When the V_O–Mg_Hf complex in ordered Hf0.5Zr0.5O2 (Pc) (polar orthorhombic phase, Hf and Zr in alternate (001) planes, charge -1, spin 1/2, on the O site with 2 Hf and 1 Zr at a mean 2.11 Å, about C1 symmetry, nucleus: O with 2 Hf at 2.09 to 2.33 Å and 2 Zr at 2.16 to 2.23 Å, 2.23 Å from the atom with the most spin) is calculated with PBEsol on HSE06 geometries, the a_iso(¹⁷O) is -10.7 MHz, the electron–nuclear dipolar coupling constant T for ¹⁷O (A∥ = A_iso + 2T) is -3.85 MHz, the ¹⁷O quadrupole coupling constant is -1.05 MHz and the local spin population from Voronoi analysis is 0.066 electrons.
When the V_O–Sr_Hf complex in baddeleyite-type HfO2 (charge -1, spin 1/2, on the O site with 3 Hf at a mean 2.08 Å, about C1 symmetry, nucleus: O with 4 Hf at 2.15 to 2.29 Å, 2.15 Å from the atom with the most spin) is calculated with DD-PBE0 on HSE06 geometries, the a_iso(¹⁷O) is -23.9 MHz, the electron–nuclear dipolar coupling constant T for ¹⁷O (A∥ = A_iso + 2T) is -2.28 MHz, the ¹⁷O quadrupole coupling constant is -0.98 MHz and the local spin population from Voronoi analysis is 0.018 electrons.
When Ag_i in sapphire (Al2O3) (charge 0, spin 1/2, about C3 symmetry, nucleus: O with 4 Al at 1.92 to 2.11 Å and 1 Ag at 2.27 Å, 4.03 Å from the atom with the most spin, mean of 3 alike) is calculated with PBEsol on HSE06 geometries (remark: this charge is never the stable one), the a_iso(¹⁷O) is -13.5 MHz, the electron–nuclear dipolar coupling constant T for ¹⁷O (A∥ = A_iso + 2T) is -1.19 MHz, the ¹⁷O quadrupole coupling constant is 1.79 MHz and the local spin population from Voronoi analysis is 0.009 electrons.
We ran PBEsol on HSE06 geometries on the V_O–Nb_Zr complex in monoclinic ZrO2 (P21/c) (charge -2, spin 1/2, on the O site with 4 Zr at a mean 2.21 Å, about C1 symmetry, nucleus: O with 3 Zr at 2.04 to 2.17 Å, 3.55 Å from the atom with the most spin) and found that its a_iso(¹⁷O) is -6.38 MHz, its electron–nuclear dipolar coupling constant T for ¹⁷O (A∥ = A_iso + 2T) is -3.17 MHz and its local spin population from Voronoi analysis is 0.031 electrons.
We ran DD-PBE0 on HSE06 geometries on Pd_Ga in β-Ga2O3 (C2/m) (charge 0, spin 1/2, on the Ga site with 6 O at a mean 2.00 Å, about C1 symmetry, nucleus: O with 3 Ga at 1.88 to 2.10 Å and 1 Pd at 2.06 Å, 2.06 Å from the atom with the most spin) and found that its a_iso(¹⁷O) is -20.4 MHz, its electron–nuclear dipolar coupling constant T for ¹⁷O (A∥ = A_iso + 2T) is -4.77 MHz, its ¹⁷O quadrupole coupling constant is -2.94 MHz and its local spin population from Voronoi analysis is 0.024 electrons.
We ran DD-PBE0 on HSE06 geometries on the Na_i–N_O complex in α-quartz SiO2 (P3221) (charge -1, spin 1/2, about C1 symmetry, nucleus: O with 2 Si at 1.59 to 1.66 Å, 1.66 Å from the atom with the most spin) (remark: this charge is never the stable one) and found that its a_iso(¹⁷O) is -14.2 MHz, its electron–nuclear dipolar coupling constant T for ¹⁷O (A∥ = A_iso + 2T) is -1.94 MHz, its ¹⁷O quadrupole coupling constant is -5.45 MHz and its local spin population from Voronoi analysis is 0.013 electrons.
When the Ti_Mg–Na_Mg complex in MgO (Fm-3m) (charge 0, spin 1/2, about Cs symmetry, nucleus: O with 1 Ti at 1.98 Å, 4 Mg at 2.04 to 2.22 Å and 1 Na at 2.24 Å, 1.98 Å from the atom with the most spin) is calculated with HSE06, the a_iso(¹⁷O) is 2.72 MHz, the electron–nuclear dipolar coupling constant T for ¹⁷O (A∥ = A_iso + 2T) is 0.51 MHz, the ¹⁷O quadrupole coupling constant is 1.19 MHz, the EFG asymmetry (Vxx − Vyy)/Vzz is 0.09, the local spin population from Voronoi analysis is -0.005 electrons and the local p-channel spin population (PAW-sphere projection) is -0.010 electrons.